{"compound": "Hf2Ta3C5", "space_group": "R-3m", "system": "at 4.5 GPa", "method": "GGA-PBE", "change in volume [%]": -1.498}
{"compound": "YScIn2N4", "space_group": "I4/mmm", "method": "SevenNet-l3i5 (machine-learned potential)", "shear modulus (Hill average) [GPa]": 89.76, "Young's modulus (Hill average) [GPa]": 226.8, "elastic constant C11 [GPa]": 282.1, "elastic constant C12 [GPa]": 99.91, "elastic constant C13 [GPa]": 100.5, "elastic constant C33 [GPa]": 271.7}